{"compound": "Mg6SiSnGe", "space_group": "Imm2", "method": "TPSS", "ΔH_mix relative to Mg6SiGe2 (Immm) and Mg6SiSn2 (Immm) [meV atom⁻¹]": 6.918}